Simulation summary

Q: What does r²SCAN give for Au8Pt (No. 139)?
A: The E_form is 0.00 eV atom⁻¹.

Q: What does HSE06 give for Al2As2B5N5 (No. 160) (remark: doubtful: it includes the strain energy of another functional's geometry)?
A: The E_form is -0.42 eV atom⁻¹.

Task: estimate the HSE06 result for Ti2ZnO (Cmcm) (remark: doubtful: it includes the strain energy of another functional's geometry).
Answer: E_form -1.35 eV atom⁻¹

Q: What does r2SCAN+rVV10 give for Sc6Ga2N (Fm-3m)?
A: The E_form is -0.88 eV atom⁻¹.

Task: estimate the HSE06 result for L12 Pt3Zr (No. 221) (remark: doubtful: it includes the strain energy of another functional's geometry).
Answer: E_form -1.22 eV atom⁻¹
As measured, Pt3Zr (P63/mmc) has a formation enthalpy of -552 kJ/mol (298 K).

Q: What does r2SCAN+SOC give for Hf2GaN (R-3m) (remark: doubtful: it includes the strain energy of another functional's geometry)?
A: The E_form is -1.16 eV atom⁻¹.

Q: What does GGA-PBEsol give for Ga2SrYZn2 (No. 164)?
A: The E_form is -0.52 eV atom⁻¹.

Task: estimate the HSE06 result for InAl3P3Sb (R3m).
Answer: E_form -0.46 eV atom⁻¹

Q: What does BEEF-vdW give for KNaPdSe2 (No. 36) (remark: doubtful: it includes the strain energy of another functional's geometry)?
A: The E_form is -0.84 eV atom⁻¹.

Q: What does r2SCAN+D3(BJ) give for Cl2GeY2 (No. 164)?
A: The E_form is -1.98 eV atom⁻¹.

Task: estimate the GGA-PBEsol result for Co3Ir2Rh (No. 156).
Answer: E_form 0.09 eV atom⁻¹

Q: What does mBEEF give for Rh4Pt5 (I4/mmm)?
A: The E_form is -0.04 eV atom⁻¹.

Task: estimate the MACE-MPA-0 (machine-learned potential) result for YbZnSn (P63mc).
Answer: E_form -0.58 eV atom⁻¹

Q: What does HSE06 give for V5Mo4Rh (P4/mmm) (remark: doubtful: it includes the strain energy of another functional's geometry)?
A: The E_form is -0.22 eV atom⁻¹.

Q: What does SevenNet-l3i5 (machine-learned potential) give for Al2Si2S5O (Cm)?
A: The E_form is -1.02 eV atom⁻¹.

Q: What does r2SCAN+SOC give for MoNbW4 (No. 12)?
A: The E_form is -0.04 eV atom⁻¹.

Task: estimate the HSE06 result for O4PbZr (No. 88).
Answer: E_form -2.12 eV atom⁻¹

Q: What does vdW-DF give for Ag2Au7Cd (No. 12) (remark: doubtful: it includes the strain energy of another functional's geometry)?
A: The E_form is -0.02 eV atom⁻¹.

Task: estimate the GGA-PBEsol result for CoFe12Ni3 (No. 221).
Answer: E_form 0.04 eV atom⁻¹

Q: What does PET-MAD-S 1.6 (machine-learned potential) give for Ag4Al2Ga (Pm)?
A: The E_form is 0.00 eV atom⁻¹.

Task: estimate the HSE06 result for N4RuTiZr2 (No. 11) (remark: doubtful: it includes the strain energy of another functional's geometry).
Answer: E_form -1.30 eV atom⁻¹

Task: estimate the r²SCAN result for OSiSr3 (No. 74).
Answer: E_form -1.50 eV atom⁻¹

Q: What does rMS-RPBEl give for YPd4Sb2 (P42/mnm) (remark: doubtful: it includes the strain energy of another functional's geometry)?
A: The E_form is -0.76 eV atom⁻¹.

Q: What does rSCAN give for Cu2GeS2Se2Zn (No. 31) (remark: doubtful: it includes the strain energy of another functional's geometry)?
A: The E_form is -0.50 eV atom⁻¹.

Q: What does r2SCAN+rVV10 give for Mg2Ni3In (P63/mmc) (remark: doubtful: it includes the strain energy of another functional's geometry)?
A: The E_form is -0.14 eV atom⁻¹.

Task: estimate the r2SCAN+rVV10 result for LaTiNi2Ge2 (P-3m1) (remark: doubtful: it includes the strain energy of another functional's geometry).
Answer: E_form -0.80 eV atom⁻¹

Task: estimate the PET-OMAD-S+D3(BJ) (machine-learned potential) result for Cl2HLa (No. 160).
Answer: E_form -1.76 eV atom⁻¹

Task: estimate the GGA-PBEsol result for Li2MgS2Se2Zr (No. 10).
Answer: E_form -1.39 eV atom⁻¹

Q: What does HSE06 give for ordered Hf0.5Zr0.5TiCN (No. 12) (remark: doubtful: it includes the strain energy of another functional's geometry)?
A: The E_form is -1.38 eV atom⁻¹.

Q: What does r²SCAN give for CaMg5Y4 (No. 123)?
A: The E_form is -0.12 eV atom⁻¹.

Q: What does GGA-PBEsol give for TiTaNi2Al3Si (Pmm2)?
A: The E_form is -0.37 eV atom⁻¹.

Task: estimate the r²SCAN result for F6NaRhSr (No. 149).
Answer: E_form -2.91 eV atom⁻¹